{"formula": "L12 PdCu3", "xc": "r²SCAN", "electronic DOS in a window of about ±0.2 eV centered on the Fermi energy [states/eV per atom]": 0.335}